| formula | symmetry | system | functional | result |
|---|---|---|---|---|
| BiInSb2Te6 | R3m | - | DFT (LDA) | electronic DOS in a window of about ±0.2 eV centered on the Fermi energy 0.080 states/eV per atom |
| ZnInGaSe2STe | P1 | - | optB88-vdW | cell volume per atom 27.2 Å^3/atom |
| Rb2ZrF6 | Fm-3m | - | DFT (PBEsol) | bulk modulus K 15 GPa |
| HgZn2SeTe2 | Imm2 | uniaxially strained by +1% along [010] | HISS | calculated direct gap Eg,dir 1.414 eV; strain energy Es 0.570 meV/atom; stress along the uniaxial loading direction (positive for tension) 0.642 GPa |